## rhombohedral As₂CaGa₂Ge₂ in R-3m
HSE06 results
calculated smallest direct band-gap energy Eg,dir: 0.59 eV

## DyHS in P-6m2
an independent-particle absorption spectrum (r2SCAN+rVV10, shifted to HSE06's gap) results
remark: 4f levels left out
calculated optical absorption edge minus bandgap: 0.63 eV
birefringence at a wavelength of 589 nm: 0.060
refractive index at a wavelength of 589 nm: 2.76

## rhombohedral Cu₃Mg₂O₆Sb in R-3c, (10-10) face
r2SCAN results
surface energy σ: 1.2 J/m2

## orthorhombic AlN₂SiTi₄ in Amm2
r2SCAN results
density: 4.57 g/cc
E_hull (compound itself excluded from the hull): 140 meV atom⁻¹
cohesive energy (E_coh): 5.78 eV per atom
density of states at the Fermi level: 0.47 per eV per atom

## monoclinic Al₂GeO₆Sr in C2/m
r2SCAN results
density: 4.20 g/cc
E_hull (compound itself excluded from the hull): 50 meV atom⁻¹
cohesive energy (E_coh): 5.86 eV per atom

## cubic Ba₄P₄Sn in P-43n
HSE06 results
calculated energy band gap: 1.7 eV

## RbSc5Te8 in C2/m, temperature: 300
r2SCAN results
phonon thermal conductivity along the c axis at 300 K from r2SCAN Boltzmann transport calculations: 0.42 W/m·K

## tetragonal CaN₄ in I4/mmm
r2SCAN results
net transport spin polarization along the majority-spin direction: 0.00 %
lowest plasma frequency ωp along any direction: 2.40 eV
intraband plasma frequency maximised over crystal directions: 4.64 eV
ρ × λ: 11.9 10⁻¹⁶ Ω m²
resistivity times electron mean free path along the axis where the product is smallest: 9.2 10⁻¹⁶ Ω m²
ρλ figure of merit along the least favorable axis: 28.2 10⁻¹⁶ Ω m²

## tetragonal C₂NiU in P4/nmm
r2SCAN results
calculated energy band gap: 0.0 eV

## monoclinic BeCdP₄Zn₂ in Pc
HSE06 with spin-orbit coupling results
HSE06 direct–fundamental gap difference including SOC: 0.43 eV
HSE06 band gap reduction due to spin-orbit coupling: 0.01 eV

## rhombohedral BMoO₃ in R-3c
r2SCAN+U results
shear modulus: 81 GPa
Young's modulus: 214 GPa

## Ag2HgO2 in P21/c, (101) surface
r2SCAN+rVV10 results
remark: may be polar
surface energy σ: 0.7 J/m2